Relaxed structures from a DFT study of interstitial Ag in HfZrO4 (P21)

They can include metastable forms and reference structures, such as a clean host or a free molecule. Learned potentials proposed many of the starting structures, and made any amorphous part.

A periodic cell (AgHf16O64Zr16, atomic moments summing to 0.8 μB), relaxed in r2SCAN with forces of up to 0.12 eV/Å left:
97
Lattice="-0.0046 0 10.5321 10.0993 0 5.2652 -0.0023 10.1551 5.266" pbc="T T T"
O 2.109 0.656 1.897
Zr 1.198 2.545 2.465
Zr 3.91 0.043 2.95
O 2.931 3.157 3.333
O 0.201 1.275 3.858
O 5.285 1.286 3.911
O 0.205 6.351 3.868
O 0.221 3.806 4.077
O 2.856 5.645 4.526
O 2.871 0.749 4.611
O 7.887 0.73 4.578
Hf 3.907 2.573 5.134
Hf 1.164 0.003 5.426
Hf 6.244 0.013 5.471
Hf 1.158 5.043 5.492
O 2.118 8.096 5.889
O 2.21 3.232 6.003
O 7.232 3.28 5.98
O 4.908 6.395 6.423
O 4.864 1.296 6.488
O 9.835 1.331 6.476
O 4.879 3.847 6.664
O 2.151 0.624 7.191
O 7.194 0.702 7.234
O 2.177 5.785 7.179
O 7.234 5.769 7.173
Zr 1.213 7.64 7.705
Zr 1.305 2.462 7.839
Zr 6.229 2.556 7.757
Zr 6.295 7.612 7.759
Zr 3.903 5.17 8.04
Zr 8.914 0.009 8.082
Zr 8.942 5.076 8.06
O 7.967 3.236 8.607
O 2.933 3.436 8.594
O 2.931 8.337 8.583
O 7.965 8.333 8.62
O 0.009 1.283 9.088
O 0.217 6.341 9.118
O 5.267 6.383 9.126
O 5.176 1.271 9.154
O 5.3 3.848 9.308
O 0.22 8.897 9.303
O 0.222 3.789 9.368
O 5.24 8.91 9.413
O 2.413 1.289 9.645
O 7.921 0.749 9.838
O 7.925 5.839 9.81
O 2.876 5.851 9.83
Hf 3.885 2.671 10.32
Hf 8.96 2.545 10.385
Hf 3.884 7.62 10.383
Hf 8.953 7.612 10.361
Hf 0.915 0.099 10.639
Hf 1.19 5.101 10.692
Hf 6.271 5.108 10.697
O 7.291 3.307 11.234
O 7.273 8.347 11.231
O 2.192 8.355 11.196
O 2.283 3.41 11.318
O 9.925 1.266 11.724
O 9.889 6.344 11.748
O 4.881 6.352 11.706
O 4.832 1.352 11.759
O 4.921 3.839 11.898
O 9.901 8.925 11.89
O 9.963 3.788 11.98
O 4.894 8.883 11.952
O 7.214 0.776 12.429
O 2.155 5.816 12.446
O 7.244 5.772 12.444
Zr 6.235 2.574 12.99
Zr 1.162 7.622 12.967
Zr 6.271 7.602 12.991
Zr 3.836 5.009 13.246
Zr 8.869 0.003 13.267
Zr 8.957 5.077 13.321
Zr 3.881 10.087 13.305
O 2.934 8.204 13.775
O 7.926 3.284 13.891
O 8.005 8.311 13.851
O 5.214 6.251 14.312
O 5.253 3.793 14.586
O 5.402 8.755 14.582
O 0.198 8.909 14.553
O 7.908 5.83 15.085
Hf 3.849 7.38 15.476
Hf 8.876 2.583 15.609
Hf 8.959 7.618 15.602
Hf 6.246 5.068 15.945
Ag 3.475 9.868 16.046
Hf 6.266 10.13 15.967
O 7.335 8.389 16.512
O 9.909 6.355 16.989
O 9.939 3.822 17.203
O 9.922 8.894 17.168
O 5.075 8.998 17.389

A periodic cell (AgHf16O64Zr16, charge +3), relaxed in HSE06 with forces of up to 0.14 eV/Å left:
97
Lattice="-0.0046 0 10.5321 10.0993 0 5.2652 -0.0023 10.1551 5.266" pbc="T T T"
O 2.24 0.864 1.814
Zr 1.169 2.552 2.512
Zr 3.866 0.044 2.752
O 2.832 3.261 3.412
O 0.194 1.291 3.839
O 5.212 1.276 3.82
O 0.184 6.358 3.891
O 0.167 3.82 4.08
O 2.849 0.71 4.513
O 7.911 0.754 4.523
O 2.81 5.869 4.714
Hf 3.846 2.467 5.165
Hf 1.096 5.083 5.497
O 2.194 3.321 6.002
O 7.271 3.28 6.016
O 2.189 8.4 6.004
O 4.889 1.208 6.438
O 9.922 1.295 6.485
O 4.857 6.338 6.452
O 4.896 3.767 6.748
O 2.204 0.758 7.136
O 7.255 0.739 7.158
O 7.205 5.792 7.229
O 2.14 5.818 7.253
Zr 1.168 2.538 7.718
Zr 6.267 2.519 7.745
Zr 1.164 7.641 7.73
Zr 6.226 7.608 7.742
Zr 8.926 0.027 8.049
Zr 3.864 5.043 7.956
Zr 8.919 5.097 8.087
O 2.866 3.233 8.579
O 2.856 8.392 8.594
O 7.924 8.35 8.61
O 7.892 3.323 8.669
O 5.201 1.188 9.02
O 0.184 1.275 9.117
O 5.118 6.339 9.055
O 0.138 6.377 9.152
O 0.131 3.821 9.337
O 0.176 8.907 9.303
O 5.263 8.919 9.28
O 5.223 3.738 9.409
O 2.826 0.589 9.718
O 7.902 0.764 9.792
O 2.674 5.888 9.814
O 7.935 5.869 9.81
Hf 3.837 2.238 10.178
Hf 3.892 7.756 10.279
Hf 8.938 2.525 10.372
Hf 8.943 7.658 10.353
Hf 6.408 5.004 10.657
Hf 0.904 5.132 10.707
Hf 1.175 10.141 10.698
Hf 6.269 10.142 10.683
O 2.288 3.377 11.129
Ag 3.667 4.825 11.068
O 7.268 3.273 11.281
O 2.228 8.386 11.268
O 7.26 8.361 11.253
O 4.831 6.325 11.568
O 4.902 1.303 11.681
O 9.922 1.269 11.729
O 9.872 6.374 11.779
O 4.898 8.814 11.899
O 9.915 8.915 11.927
O 9.894 3.816 11.966
O 4.929 3.921 12.2
O 7.239 0.734 12.44
O 7.199 5.812 12.437
O 2.088 5.748 12.536
Zr 6.258 2.497 13.046
Zr 1.183 7.611 13.019
Zr 6.279 7.614 13.022
Zr 3.852 10.045 13.218
Zr 8.883 5.095 13.341
Zr 3.781 5.084 13.71
O 7.872 3.302 13.914
O 2.906 8.247 13.861
O 7.909 8.37 13.881
O 5.238 6.353 14.412
O 0.197 8.897 14.569
O 5.25 8.876 14.571
O 5.162 3.8 14.748
O 7.9 5.841 15.095
Hf 8.894 2.51 15.624
Hf 8.9 7.669 15.63
Hf 3.89 7.682 15.674
Hf 6.258 5.068 16.007
Hf 1.123 10.147 15.97
Hf 6.256 10.132 15.95
O 7.226 8.363 16.517
O 9.812 6.384 17.051
O 9.936 3.812 17.221
O 4.862 8.903 17.201
O 9.929 8.889 17.192
Zr 8.928 10.148 18.571

A periodic cell (AgHf16O64Zr16, charge +2, net moment 1 μB), relaxed in HSE06 with forces of up to 0.11 eV/Å left:
97
Lattice="-0.0046 0 10.5321 10.0993 0 5.2652 -0.0023 10.1551 5.266" pbc="T T T"
O 2.224 0.791 1.847
Zr 1.204 2.565 2.468
Zr 3.88 0.041 2.759
O 2.88 3.272 3.365
O 0.211 1.286 3.828
O 5.235 1.28 3.822
O 0.201 6.358 3.865
O 0.197 3.821 4.048
O 2.871 0.726 4.522
O 2.859 5.849 4.647
Hf 3.865 2.497 5.136
Hf 1.189 0 5.418
Hf 6.274 0.01 5.413
Hf 1.14 5.088 5.453
O 2.204 3.309 5.978
O 7.266 3.272 5.997
O 2.196 8.374 5.982
O 4.895 1.246 6.436
O 9.921 1.29 6.478
O 4.864 6.349 6.47
O 4.9 3.792 6.737
O 2.201 0.757 7.144
O 7.256 0.737 7.16
O 2.167 5.813 7.194
O 7.214 5.795 7.229
Zr 1.177 2.547 7.708
Zr 6.267 2.53 7.742
Zr 1.198 7.631 7.731
Zr 6.237 7.616 7.743
Zr 8.937 0.025 8.047
Zr 3.872 5.064 7.971
Zr 8.928 5.095 8.078
O 2.878 3.249 8.576
O 7.924 3.3 8.636
O 7.942 8.342 8.599
O 2.884 8.4 8.589
O 5.203 1.193 9.022
O 0.197 1.278 9.112
O 5.154 6.332 9.096
O 0.129 6.376 9.122
O 0.157 3.824 9.311
O 0.197 8.901 9.301
O 5.276 8.911 9.283
O 5.247 3.735 9.398
O 2.841 0.583 9.728
O 2.642 5.972 9.728
O 7.914 0.76 9.791
O 7.946 5.849 9.819
Hf 3.829 2.248 10.197
Hf 8.962 2.533 10.347
Hf 3.906 7.729 10.302
Hf 8.951 7.646 10.352
Hf 6.384 5.023 10.7
Hf 0.941 5.13 10.683
Ag 3.65 4.784 10.978
O 2.195 3.229 11.142
O 7.272 8.374 11.238
O 7.31 3.283 11.264
O 2.241 8.401 11.261
O 4.904 1.296 11.679
O 9.93 1.275 11.724
O 4.867 6.38 11.68
O 9.909 6.37 11.751
O 9.924 3.823 11.939
O 4.909 8.869 11.887
O 9.933 8.905 11.93
O 5.03 3.907 12.178
O 7.248 0.715 12.43
O 7.242 5.837 12.442
O 2.115 5.743 12.485
Zr 6.281 2.504 13.034
Zr 1.2 7.608 12.996
Zr 6.262 7.628 12.992
Zr 3.858 10.064 13.215
Zr 8.906 5.094 13.321
Zr 3.868 5.099 13.603
O 2.922 8.247 13.843
O 7.907 3.295 13.896
O 7.92 8.369 13.873
O 5.279 6.359 14.429
O 0.208 8.894 14.564
O 5.252 8.879 14.56
O 5.196 3.814 14.726
O 7.92 0.758 15.048
O 7.925 5.82 15.102
Hf 8.914 2.525 15.619
Hf 8.905 7.663 15.611
Hf 3.898 7.669 15.656
Hf 6.263 10.132 15.943
Hf 6.268 5.079 16.003
Hf 1.132 10.145 15.973
O 7.23 8.351 16.508
O 9.841 6.385 17.027
O 9.917 3.826 17.199
O 4.874 8.903 17.195
O 9.94 8.892 17.184
Zr 8.942 10.151 18.568

A periodic cell (AgHf16O64Zr16, charge +1), relaxed in HSE06 with forces of up to 0.16 eV/Å left:
97
Lattice="-0.0046 0 10.5321 10.0993 0 5.2652 -0.0023 10.1551 5.266" pbc="T T T"
O 2.188 0.703 1.905
Zr 1.216 2.55 2.453
Zr 3.884 0.041 2.778
O 2.903 3.281 3.33
O 0.206 1.278 3.837
O 5.246 1.286 3.832
O 0.197 6.356 3.849
O 0.204 3.821 4.038
O 2.875 0.751 4.54
O 2.879 5.835 4.609
Hf 3.871 2.526 5.12
Hf 1.189 0.015 5.418
Hf 6.27 0.025 5.418
Hf 1.164 5.091 5.428
O 2.196 3.295 5.964
O 7.264 3.274 5.993
O 2.192 8.343 5.977
O 4.889 1.271 6.439
O 9.895 1.278 6.488
O 4.861 6.361 6.491
O 4.89 3.811 6.729
O 7.246 0.732 7.17
O 2.191 0.762 7.164
O 2.175 5.792 7.166
O 7.212 5.799 7.233
Zr 6.257 2.537 7.741
Zr 1.173 2.557 7.708
Zr 1.234 7.613 7.752
Zr 6.238 7.625 7.752
Zr 3.87 5.079 7.993
Zr 8.933 0.017 8.051
Zr 8.918 5.088 8.081
O 2.879 3.259 8.578
O 7.945 3.278 8.613
O 7.946 8.341 8.601
O 2.9 8.427 8.591
O 5.202 1.184 9.021
O 0.2 1.285 9.12
O 5.172 6.323 9.128
O 0.092 6.384 9.1
O 0.176 3.837 9.3
O 0.207 8.895 9.321
O 5.278 8.902 9.296
O 5.27 3.723 9.374
O 2.854 0.545 9.747
O 2.603 6.087 9.667
O 7.912 0.756 9.801
O 7.935 5.834 9.829
Hf 3.821 2.233 10.199
Hf 8.958 2.542 10.344
Hf 3.894 7.698 10.321
Hf 8.946 7.631 10.366
Hf 0.939 5.172 10.65
Hf 6.322 5.043 10.729
Ag 3.534 4.683 10.915
O 2.125 3.006 11.151
O 7.28 8.39 11.24
O 7.322 3.29 11.258
O 2.247 8.426 11.277
O 4.898 1.304 11.689
O 9.924 1.282 11.732
O 9.928 6.362 11.735
O 4.886 6.415 11.751
O 9.931 3.828 11.93
O 4.912 8.899 11.888
O 9.947 8.891 11.953
O 5.1 3.928 12.174
O 7.246 0.705 12.433
O 7.259 5.864 12.444
O 2.12 5.748 12.451
Zr 6.295 2.521 13.035
Zr 1.197 7.614 12.995
Zr 6.243 7.641 12.985
Zr 3.849 10.066 13.216
Zr 8.942 0.003 13.316
Zr 8.898 5.098 13.299
Zr 3.914 5.117 13.525
O 2.925 8.237 13.835
O 7.934 3.291 13.893
O 7.922 8.374 13.881
O 5.293 6.365 14.443
O 0.205 8.893 14.579
O 5.249 8.876 14.564
O 5.218 3.822 14.708
O 7.922 0.769 15.054
O 7.925 5.811 15.11
Hf 8.931 2.54 15.629
Hf 8.891 7.669 15.604
Hf 3.893 7.658 15.652
Hf 6.258 10.134 15.946
Hf 6.26 5.087 16.003
Hf 1.137 10.144 15.995
O 7.222 8.348 16.514
O 9.846 6.402 17.016
O 9.922 3.847 17.185
O 4.876 8.909 17.2
O 9.939 8.902 17.194

A periodic cell (AgHf16O64Zr16, net moment 1 μB), relaxed in HSE06 with forces of up to 0.21 eV/Å left:
97
Lattice="-0.0046 0 10.5321 10.0993 0 5.2652 -0.0023 10.1551 5.266" pbc="T T T"
O 2.198 0.721 1.912
Zr 1.22 2.559 2.433
Zr 3.903 0.082 2.776
O 2.917 3.274 3.318
O 0.218 1.265 3.837
O 5.265 1.305 3.846
O 0.197 6.354 3.846
O 0.216 3.818 4.027
O 7.936 0.756 4.535
O 2.889 0.769 4.557
O 2.883 5.821 4.6
Hf 3.881 2.54 5.12
Hf 1.196 0.021 5.424
Hf 6.277 0.026 5.43
Hf 1.169 5.079 5.425
O 2.182 3.272 5.939
O 7.265 3.264 5.973
O 2.201 8.304 6.011
O 4.893 1.273 6.447
O 9.901 1.265 6.489
O 4.873 6.373 6.497
O 4.898 3.806 6.7
O 2.176 0.747 7.179
O 7.262 0.707 7.177
O 2.17 5.715 7.188
O 7.211 5.793 7.235
Zr 1.166 2.538 7.701
Zr 6.274 2.52 7.724
Zr 1.305 7.534 7.837
Zr 6.229 7.629 7.757
Zr 3.883 5.007 8.048
Zr 8.912 5.083 8.084
O 2.918 3.142 8.511
O 7.992 3.246 8.584
O 7.95 8.327 8.608
O 2.913 8.52 8.593
O 5.213 1.175 9.036
O 0.198 1.273 9.121
O 0.011 6.362 9.078
O 5.177 6.351 9.144
O 5.4 3.672 9.303
O 0.19 3.83 9.279
O 5.29 8.922 9.3
O 0.211 8.866 9.359
O 2.415 6.36 9.636
O 2.864 0.565 9.784
O 7.922 0.747 9.811
O 7.931 5.819 9.833
Hf 3.85 2.308 10.212
Hf 8.958 2.538 10.335
Hf 3.878 7.741 10.319
Hf 8.954 7.619 10.387
Hf 0.917 5.174 10.638
Hf 6.268 5.047 10.701
Ag 3.486 4.8 10.791
O 2.108 3.031 11.159
O 7.279 8.379 11.243
O 7.329 3.305 11.254
O 2.273 8.481 11.326
O 4.911 1.314 11.697
O 9.921 1.275 11.73
O 9.934 6.341 11.733
O 4.842 6.428 11.765
O 9.926 3.817 11.914
O 4.921 8.916 11.91
O 9.965 8.867 11.99
O 5.078 3.919 12.135
O 7.247 0.706 12.44
O 2.121 5.748 12.43
O 7.232 5.862 12.43
Zr 6.29 2.533 13.021
Zr 1.194 7.62 12.997
Zr 6.234 7.644 12.99
Zr 3.838 10.082 13.249
Zr 8.869 5.077 13.271
Zr 8.957 10.151 13.32
Zr 3.909 5.114 13.48
O 7.944 3.269 13.886
O 2.91 8.248 13.865
O 7.909 8.374 13.889
O 5.277 6.363 14.432
O 0.208 8.883 14.602
O 5.246 8.869 14.576
O 5.228 3.832 14.677
O 7.893 5.803 15.104
Hf 8.946 2.532 15.627
Hf 8.869 7.658 15.607
Hf 3.898 7.647 15.666
Hf 6.25 10.144 15.944
Hf 6.243 5.089 16.005
Hf 1.159 10.12 16.025
O 7.217 8.352 16.52
O 9.84 6.407 17.014
O 9.9 3.85 17.168
O 4.878 8.924 17.207
O 9.941 8.899 17.214
Zr 8.936 10.149 18.592

A periodic cell (AgHf16O64Zr16, charge -1), relaxed in HSE06:
97
Lattice="-0.0046 0 10.5321 10.0993 0 5.2652 -0.0023 10.1551 5.266" pbc="T T T"
Zr 1.25 2.66 2.541
Ag 1.7 0.02 2.706
O 3.274 1.932 2.921
O 2.426 3.895 3.716
O 0.153 6.267 3.8
O 0.211 1.282 3.937
O 5.446 1.242 3.96
O 0.006 3.774 4.078
O 7.969 0.64 4.613
O 2.967 0.355 4.745
Hf 3.749 2.388 4.892
Hf 1.299 4.921 5.288
O 7.205 3.237 5.949
O 2.107 8.238 5.861
O 2.149 3.044 5.99
O 4.811 1.294 6.468
O 9.896 1.262 6.489
O 4.844 6.359 6.453
O 4.861 3.847 6.694
O 2.155 5.641 7.12
O 7.19 0.688 7.213
O 7.182 5.754 7.157
O 2.092 0.636 7.297
Zr 1.171 7.497 7.605
Zr 6.151 2.551 7.715
Zr 6.235 7.556 7.713
Zr 1.149 2.516 7.764
Zr 3.866 0.015 8.048
Zr 8.862 5.027 8.055
Zr 3.853 5.064 8.068
Zr 4.179 10.151 8.091
O 2.957 8.103 8.512
O 2.854 3.206 8.644
O 7.844 3.21 8.606
O 7.914 8.264 8.58
O 0.152 1.237 9.132
O 5.198 1.271 9.114
O 0.161 6.308 9.07
O 5.222 6.321 9.119
O 0.16 3.778 9.334
O 5.196 3.793 9.342
O 0.15 8.865 9.34
O 5.295 8.854 9.312
O 7.928 0.7 9.812
O 2.843 5.753 9.827
O 7.852 5.768 9.801
O 2.837 0.704 9.951
Hf 8.895 7.533 10.35
Hf 3.816 7.616 10.325
Hf 3.848 2.521 10.406
Hf 8.875 2.508 10.395
Hf 1.141 5.073 10.693
Hf 6.167 5.077 10.699
Hf 6.234 10.143 10.749
Hf 1.128 10.087 10.837
O 2.114 8.248 11.229
O 7.195 8.282 11.218
O 2.165 3.274 11.3
O 7.199 3.27 11.255
O 4.967 1.256 11.691
O 9.915 6.261 11.677
O 4.833 6.373 11.73
O 9.843 1.23 11.797
O 9.912 3.753 11.947
O 9.783 8.791 11.881
O 4.845 8.902 11.934
O 4.81 3.835 11.951
O 2.163 5.824 12.407
O 7.202 5.773 12.444
O 7.204 0.681 12.467
Zr 6.189 2.569 12.989
Zr 1.173 7.567 13.017
Zr 6.215 7.617 12.967
Zr 8.905 5.035 13.29
Zr 8.895 10.132 13.314
Zr 3.836 5.166 13.363
O 2.873 8.382 13.834
O 7.893 3.218 13.872
O 7.899 8.325 13.858
O 5.235 6.358 14.382
O 5.12 3.795 14.549
O 5.247 8.907 14.545
O 0.144 8.811 14.56
O 7.884 5.769 15.069
O 2.846 6.034 15.077
Hf 8.909 2.504 15.65
Hf 8.903 7.563 15.6
Hf 3.874 7.678 15.616
Hf 6.172 5.039 15.949
Hf 1.092 10.073 15.884
Hf 6.257 10.127 15.926
O 7.244 8.316 16.483
O 9.878 6.325 16.977
O 9.89 3.809 17.21
O 9.895 8.845 17.232
O 4.907 8.884 17.172
Zr 8.867 10.121 18.609

A periodic cell (AgHf16O64Zr16, charge -2, net moment 1 μB), relaxed in HSE06 with forces of up to 0.15 eV/Å left:
97
Lattice="-0.0046 0 10.5321 10.0993 0 5.2652 -0.0023 10.1551 5.266" pbc="T T T"
O 0.009 1.29 1.175
O 2.207 0.67 1.986
Zr 1.205 2.523 2.509
Zr 3.889 0.06 2.913
O 2.94 3.243 3.367
O 0.175 1.378 3.923
O 5.263 1.351 3.93
O 0.224 6.417 3.876
O 0.304 3.939 4.045
O 7.934 0.591 4.576
O 2.893 0.773 4.633
O 2.896 5.798 4.581
Hf 3.926 2.597 5.143
Hf 1.178 0.046 5.429
Hf 1.227 5.138 5.502
O 2.203 3.303 6.01
O 7.239 3.546 5.996
O 2.16 8.332 5.982
O 4.819 6.402 6.542
O 4.946 1.315 6.558
O 4.873 3.859 6.718
O 7.71 1.418 6.86
O 2.184 0.739 7.223
O 2.206 5.83 7.235
O 7.197 5.854 7.277
Zr 6.316 2.644 7.747
Zr 1.173 2.577 7.805
Zr 1.171 7.673 7.766
Zr 6.246 7.675 7.766
Zr 8.948 5.171 8.046
Zr 3.91 0.03 8.055
Zr 3.893 5.128 8.117
O 8.01 8.289 8.548
O 2.887 3.284 8.641
O 2.932 8.327 8.623
O 7.954 3.419 8.69
O 0.183 1.292 9.142
O 5.246 1.321 9.179
O 0.259 6.352 9.185
O 5.257 6.395 9.162
O 0.338 8.918 9.23
O 0.182 3.817 9.389
O 5.262 3.865 9.364
O 5.276 8.957 9.358
O 2.91 0.77 9.851
O 2.893 5.781 9.88
O 8.012 5.763 9.884
Hf 8.975 7.612 10.342
Ag 8.339 0.326 10.392
Hf 3.889 2.614 10.384
Hf 9.014 2.853 10.386
Hf 3.875 7.638 10.375
Hf 1.23 0.018 10.686
Hf 1.167 5.08 10.733
Hf 6.272 5.125 10.746
Hf 6.276 10.09 10.879
O 7.169 8.126 11.074
O 2.144 8.353 11.212
O 2.222 3.3 11.285
O 7.272 3.318 11.303
O 4.781 1.337 11.834
O 9.908 1.37 11.776
O 4.886 6.369 11.775
O 9.94 6.384 11.787
O 9.902 8.9 11.84
O 4.693 8.865 11.878
O 4.901 3.841 11.966
O 9.963 3.899 12.008
O 7.153 0.65 12.496
O 7.206 5.71 12.517
O 2.188 5.821 12.489
O 6.735 9.684 12.895
Zr 6.26 2.575 13.048
Zr 1.188 7.668 12.979
Zr 6.276 7.66 12.989
Zr 8.749 10.036 13.148
Zr 3.898 5.102 13.332
Zr 8.932 0.028 13.387
Zr 8.922 5.141 13.439
O 8.203 7.918 13.698
O 7.948 3.185 13.946
O 2.833 8.363 13.893
O 5.23 6.408 14.403
O 5.257 3.886 14.626
O 0.214 8.935 14.555
O 5.091 8.889 14.647
O 7.946 5.798 15.159
Hf 8.92 7.678 15.59
Hf 3.815 7.594 15.652
Hf 8.808 2.462 15.808
Hf 6.215 5.213 16.004
Hf 5.902 10.135 16.021
O 7.076 8.202 16.453
O 9.909 6.383 17.024
O 9.929 8.946 17.204
O 9.923 3.809 17.277
O 4.778 8.926 17.263

A periodic cell (AgHf16O64Zr16, charge -3), relaxed in HSE06 with forces of up to 0.13 eV/Å left:
97
Lattice="-0.0046 0 10.5321 10.0993 0 5.2652 -0.0023 10.1551 5.266" pbc="T T T"
O 0.021 1.314 1.166
O 2.213 0.672 1.982
Zr 1.201 2.53 2.511
Zr 3.889 0.057 2.909
O 2.942 3.238 3.373
O 0.195 1.376 3.928
O 5.258 1.351 3.921
O 0.233 6.427 3.884
O 0.315 3.951 4.037
O 7.934 0.584 4.553
O 2.89 0.759 4.633
O 2.896 5.8 4.587
Hf 3.931 2.581 5.159
Hf 1.14 0.051 5.414
Hf 1.229 5.136 5.507
O 2.206 3.302 6.009
O 7.247 3.532 6.005
O 2.166 8.332 5.977
O 4.949 1.293 6.548
O 4.814 6.388 6.55
O 4.881 3.832 6.746
O 7.715 1.39 6.824
O 2.172 0.746 7.212
O 2.215 5.82 7.238
O 7.195 5.853 7.285
Zr 1.161 2.578 7.803
Zr 6.367 2.573 7.798
Zr 1.18 7.665 7.756
Zr 6.24 7.671 7.764
Zr 3.888 0.022 8.044
Zr 8.961 5.2 8.036
Zr 3.904 5.105 8.121
O 8.015 8.28 8.536
O 2.874 3.284 8.646
O 2.955 8.312 8.609
O 7.964 3.47 8.672
O 0.168 1.294 9.127
O 5.183 1.301 9.155
O 0.261 6.35 9.185
O 5.26 6.387 9.168
O 0.392 8.896 9.205
O 0.173 3.819 9.395
O 5.261 3.851 9.394
O 5.284 8.958 9.36
O 2.88 0.77 9.843
O 2.894 5.778 9.884
O 8.016 5.775 9.89
Ag 8.32 0.425 10.334
Hf 8.982 7.625 10.339
Hf 3.879 2.601 10.386
Hf 8.976 2.909 10.381
Hf 3.873 7.639 10.37
Hf 1.214 0.021 10.684
Hf 1.158 5.088 10.73
Hf 6.266 5.14 10.752
Hf 6.292 10.086 10.885
O 7.172 8.13 11.078
O 2.159 8.351 11.212
O 2.221 3.304 11.288
O 7.281 3.386 11.332
O 4.791 1.333 11.818
O 9.883 1.384 11.769
O 4.876 6.37 11.783
O 9.944 6.389 11.784
O 9.907 8.903 11.826
O 4.702 8.857 11.878
O 4.897 3.839 11.981
O 9.974 3.914 12.025
O 7.146 0.65 12.501
O 7.194 5.731 12.525
O 2.186 5.811 12.494
O 6.731 9.676 12.916
Zr 6.254 2.57 13.047
Zr 1.2 7.667 12.979
Zr 6.266 7.655 12.998
Zr 8.741 10.003 13.186
Zr 8.927 0.025 13.35
Zr 3.894 5.094 13.344
Zr 8.913 5.162 13.452
O 8.218 7.887 13.679
O 7.937 3.193 13.946
O 2.84 8.356 13.897
O 5.228 6.399 14.412
O 0.217 8.941 14.548
O 5.253 3.879 14.642
O 5.09 8.881 14.642
O 7.939 5.801 15.167
Hf 8.906 7.738 15.589
Hf 3.827 7.594 15.662
Hf 8.803 2.454 15.798
Hf 6.224 5.195 16.024
Hf 5.934 10.128 16.001
O 7.043 8.166 16.454
O 9.909 6.399 17.021
O 9.968 8.934 17.22
O 9.924 3.824 17.277
O 4.779 8.927 17.26

A periodic cell (AgHf16O64Zr16, charge +3), relaxed in DD-RSH-CAM:
97
Lattice="-0.0046 0 10.5321 10.0993 0 5.2652 -0.0023 10.1551 5.266" pbc="T T T"
O 2.257 0.884 1.796
Zr 1.167 2.527 2.522
Zr 3.856 0.034 2.743
O 2.803 3.268 3.432
O 0.169 1.278 3.817
O 5.188 1.275 3.793
O 0.168 6.35 3.877
O 0.146 3.812 4.102
O 2.826 0.724 4.489
O 2.791 5.887 4.706
Hf 3.832 2.445 5.171
Hf 1.098 5.068 5.501
O 2.21 3.339 6.02
O 7.294 3.303 6.039
O 2.207 8.418 6.023
O 4.906 1.198 6.417
O 4.874 6.33 6.428
O 9.934 1.283 6.466
O 4.915 3.759 6.773
O 2.229 0.782 7.11
O 7.278 0.763 7.141
O 2.154 5.839 7.247
O 7.228 5.819 7.209
Zr 1.176 2.52 7.718
Zr 6.275 2.508 7.75
Zr 1.165 7.632 7.732
Zr 6.229 7.6 7.739
Zr 3.861 5.034 7.95
Zr 8.917 0.01 8.042
Zr 8.919 5.087 8.082
O 2.848 3.249 8.586
O 2.836 8.406 8.61
O 7.902 8.374 8.629
O 7.865 3.354 8.691
O 5.176 1.19 8.998
O 5.1 6.346 9.012
O 0.161 1.264 9.093
O 0.136 6.361 9.141
O 0.159 8.894 9.319
O 5.249 8.921 9.29
O 5.211 3.738 9.422
O 0.107 3.808 9.357
O 2.803 0.614 9.694
O 7.878 0.785 9.769
O 2.685 5.888 9.831
O 7.919 5.888 9.787
Hf 3.83 2.24 10.176
Hf 3.891 7.749 10.279
Hf 8.932 2.509 10.374
Hf 8.938 7.646 10.358
Hf 6.424 4.987 10.651
Hf 0.919 5.113 10.702
Hf 1.181 10.123 10.695
Hf 6.275 10.128 10.681
O 2.315 3.402 11.137
Ag 3.686 4.835 11.085
O 7.289 3.285 11.304
O 2.246 8.402 11.285
O 7.28 8.383 11.274
O 4.877 6.321 11.514
O 4.918 1.3 11.659
O 9.938 1.257 11.709
O 9.887 6.366 11.768
O 4.911 8.8 11.915
O 9.929 8.905 11.943
O 9.911 3.805 11.991
O 4.94 3.925 12.224
O 7.258 0.756 12.421
O 7.225 5.831 12.42
O 2.109 5.772 12.544
Zr 6.263 2.482 13.046
Zr 1.19 7.595 13.029
Zr 6.287 7.601 13.027
Zr 3.846 10.034 13.214
Zr 8.878 5.081 13.344
Zr 3.764 5.061 13.73
O 7.843 3.325 13.934
O 2.884 8.277 13.882
O 7.889 8.39 13.899
O 5.214 6.35 14.386
O 0.179 8.889 14.586
O 5.236 8.876 14.583
O 5.131 3.798 14.779
O 7.881 0.774 15.032
O 7.88 5.864 15.074
Hf 8.886 2.496 15.628
Hf 8.895 7.651 15.634
Hf 3.888 7.676 15.676
Hf 6.259 10.124 15.943
Hf 6.265 5.058 16.005
Hf 1.13 10.133 15.965
O 7.247 8.387 16.534
O 9.832 6.371 17.036
O 9.967 3.804 17.247
O 4.874 8.897 17.212
O 9.946 8.877 17.212
Zr 8.92 10.132 18.565
